Computed values

When carbon on the nitrogen site (site 4 of 6) in monoclinic ZnAl6SnN8 [Pm] (substituted fraction x = 1/16) is calculated with GGA-PBE, the cell length a is 5.204 Å, the lattice parameter b is 6.385 Å, the lattice parameter c is 5.540 Å, the average nearest-neighbor distance at the 4-coordinate dopant site is 2.006 Å and the relative change in mean atomic volume is 0.881 %.
We ran GGA-PBE on a 2D slab of monoclinic ordered GeS0.5Se0.5 [P2_1/m] (2-layer-thick film) and found that its conduction band minimum below the vacuum level is 3.57 eV.
We ran LDA on a 2D slab of monoclinic ordered Zr0.5Ti0.5Se2 [P2/m] (1L nanosheet) and found that its energy of cleavage is 0.27 J m⁻².
When a 2D slab of orthorhombic In2Te5 [Cmc2_1] (1L nanosheet) is calculated with PBEsol+D3, the E_vac − E_VBM is 4.91 eV.
When the (100) orthorhombic TiNbO4 surface [Imm2] (7.8 Å slab) is calculated with LDA (remark: doubtful: it includes the strain energy of another functional's geometry), the specific surface energy is 0.73 J m⁻².
We ran GGA-PBEsol on cadmium on the silver site in hexagonal La2AgCuSi2 [P-6m2] (substituted fraction x = 1/4) and found that its cell length a is 4.261 Å, its lattice parameter c is 8.401 Å, its average nearest-neighbor distance at the 3-coordinate dopant site is 2.504 Å and its relative change in mean atomic volume is 0.841 %.
When the (11-20) trigonal ordered Mg0.5Cd0.5Te surface [P3m1] (4.5 Å slab) is calculated with LDA, the conduction band minimum below the vacuum level is 3.42 eV.
We ran SevenNet-l3i5+D3(BJ) (machine-learned potential) on nitrogen on the oxygen site (next to 2 Sb) in monoclinic TaSbO5 [Pm] (substituted fraction x = 1/20) (remark: doubtful) and found that its substitution energy is 4.58 eV.
We ran r²SCAN on the (010) orthorhombic ordered W0.5Mo0.5 surface [Cmmm] (9.0 Å slab) and found that its work function Φ is 4.78 eV.
When the (100) tetragonal InAgTe2 surface [P-42_1m] (11.0 Å slab) is calculated with r²SCAN (remark: doubtful: it includes the strain energy of another functional's geometry), the specific surface energy is 0.19 J m⁻².
When a 2D slab of trigonal Sc2Ge2S5 [P-3m1] (2-layer-thick film) is calculated with optB88-vdW, the E_vac − E_VBM is 6.17 eV.
We ran HSEsol on a (110) slab of thorite (ThSiO4) (5.0 Å slab) and found that its E_vac − E_VBM is 7.90 eV.